Computed values

Calculations on thermal ALD of CoSi<sub>2</sub> on Si-terminated CoSi<sub>2</sub>(111) using Co(CH<sub>2</sub>CHCH<sub>2</sub>)(CO)<sub>3</sub> and then SiH<sub>3</sub>CH<sub>3</sub> (doses: 10 Pa for 2 s then 100 Pa for 10 s, with 5 s purges) with a mean-field microkinetic model on rev-vdW-DF2 (worse than guessing on published processes) (remark: this model missed its lab check; growth from the precursor alone may be false; the model has no sink for the precursor's carbon, so any that stays limits growth; unlimited, CVD-like growth from an endless supply of gas, with solid C favoured) yield a net GPC (Co, 300 °C) of 3.2 atoms/nm², a net GPC (Si, 300 °C) of 6.3 atoms/nm², a net GPC (Co, 400 °C) of 12 atoms/nm² and a net GPC (Si, 400 °C) of 23 atoms/nm².